crystal & space group & theory & result \\
\hline
tetragonal trimagnesium diarsenide & P42/nmc & DFT-r2SCAN & density-of-states mass of conduction electrons 0.31 m₀; effective DOS Nc (T = 300 K) 4.3e+18 per cm³; gap to the next-higher conduction band 0.11 eV; hole mass 1.0 m₀; m*_DOS,h 3.3 m₀; VB effective density of states at 300 K 1.5e+20 per cm³ \\
rhombohedral nickel palladium silicide Ni2PdSi4 & R-3m & DFT-r2SCAN & plasma energy ħω_p 6.06 eV; root-mean-square Fermi velocity 8.85 ×10⁵ m/s; ρ·λ 12.1 ×10⁻¹⁶ Ω m²; plasma frequency along the direction where it is lowest 3.05 eV; ωp,max 7.10 eV; ρλ along the most favorable axis 8.85 ×10⁻¹⁶ Ω m² \\
Y3NiIn5 & P-62m & DFT-r2SCAN & theoretical electronic band gap 0.00 eV \\
hexagonal yttrium ruthenium boride YRu3B2 & P6/mmm & DFT-r2SCAN & shear modulus μ 111 GPa; modulus of elasticity in tension 289 GPa; negative ratio of transverse to axial strain 0.30; ρ 8.76 g/cm3; bulk modulus 236 GPa; universal anisotropic index 0.12 \\
hexagonal Co6NiRh intermetallic & P-6m2 & DFT-r2SCAN & ΔEf 0.01 eV/atom \\
monoclinic Ta2RuPt6 intermetallic & C2/m & DFT-r2SCAN & ΔEf -0.61 eV/atom \\
orthorhombic cesium chromium sulfide Cs2CrS3 & Cmce & r2SCAN+rVV10 & net magnetic moment μ 0.33 μ_B/atom \\
orthorhombic La2Mg4RuPd intermetallic & Amm2 & DFT-r2SCAN & mean atoms-in-molecules (AIM) basin volume for La 26.8 Å3; mean atoms-in-molecules (AIM) basin volume for Mg 12.4 Å3; mean atoms-in-molecules (AIM) basin volume for Ru 44.4 Å3; mean atoms-in-molecules (AIM) basin volume for Pd 40.7 Å3 \\